First-principles data

crystal & symmetry & case & theory & remark & result & lab value \\
\hline
trigonal MgZrCSe & #156 & - & PET-OMAD-S+D3(BJ) (machine-learned potential) & - & atomic volume 20.7 A^3/atom & - \\
SrPbTi2O6 & Imm2 & - & PBEsol & - & frequency of the lowest Γ-point optical mode (negative values denote imaginary frequencies) -45.72 cm-1; mean electronic dielectric constant ε$_∞$ 6.924; isotropically averaged refractive index n(λ → ∞) 2.631 & Pb0.5Sr0.5TiO3 (alloy): refractive index 2.27 (film, at 532 nm) \\
tetragonal Ga$_2$AlAs$_3$ & #119 & - & PBE & - & hole effective mass m$_h$* harmonically averaged over directions 0.104 m₀; modulus of rigidity (Hill average) 40.44 GPa; Young's modulus (Voigt–Reuss–Hill average) 100.1 GPa; isotropic Poisson ratio (VRH) 0.238; empirically estimated Vickers hardness 6.106 GPa & - \\
monoclinic Al$_5$BN$_3$P$_3$ & #8 & at p = 3 GPa & LDA & - & atomic volume 13.2 A^3/atom & - \\
trigonal Zn$_6$S$_2$Se$_3$Te & #156 & +4.5% shear deformation between [0001] and [1$\bar{1}$00] & PBEsol & doubtful: the gap is so narrow that the bands may be inverted & hole effective mass m$_h$* harmonically averaged over directions 0.268 m₀ & - \\
germanium telluride (GeTe) & - & sheet, in-plane ε$_{xx}$ = ε$_{yy}$ = +3% & RPBE & - & EA 3.50 eV & - \\
orthorhombic WTiO$_4$ & #65 & uniaxial strain ε = +3.6% along [100] & r2SCAN & - & near-Fermi-level density of states (DOS, window half-width ≈ 0.2 eV) 0.636 states/eV per atom & - \\
tetragonal In$_2$PAs & #115 & uniaxial strain ε = +4.5% along [001] & PET-OMAD-S (machine-learned potential) & - & frequency of the lowest Γ-point optical mode (negative values denote imaginary frequencies) 61.38 cm-1 & - \\
monoclinic NbPtSe$_4$ & #10 & - & r²SCAN+rVV10 & - & near-Fermi-level density of states (DOS, window half-width ≈ 0.2 eV) 0.549 states/eV per atom & - \\
Co2PdSi6 & I4/mmm & - & SevenNet-0 (machine-learned potential) & - & modulus of rigidity (Hill average) 15.00 GPa; Young's modulus (Voigt–Reuss–Hill average) 43.35 GPa; elastic stiffness coefficient c$_{11}$ 160.5 GPa; elastic stiffness coefficient c$_{12}$ 116.5 GPa; elastic stiffness coefficient c$_{13}$ 120.2 GPa; elastic stiffness coefficient c$_{33}$ 148.0 GPa & - \\
orthorhombic CdHg$_3$SeTe$_3$ & #25 & - & Stillinger-Weber (force field) & - & bulk modulus 45 GPa & - \\
monoclinic SbNbO$_4$ & #14 & relaxed from P$\bar{1}$ & PBEsol & - & relative total energy (P21/c phase taken as zero) 0.00 meV/atom & - \\
rock salt barium selenide & - & - & PBEsol & - & mean electronic dielectric constant ε$_∞$ 5.577; isotropically averaged refractive index n(λ → ∞) 2.361; birefringence (n$_e$ − n$_o$) 0.000 & electronic permittivity 4.97 (rock-salt), refractive index 2.268 (cubic, at 589 nm, 298 K) \\
hexagonal Laves phase ScFe$_2$ & - & -1% equibiaxial strain in (0001) & PBEsol & - & calculated band gap 0.00 eV & - \\
NdLaTe$_6$ & - & sheet & r²SCAN+D3(BJ) & doubtful & work function 5.09 eV & - \\
orthorhombic GeSi$_2$O$_6$ & #21 & - & PBE & - & atomic volume 14.9 A^3/atom & - \\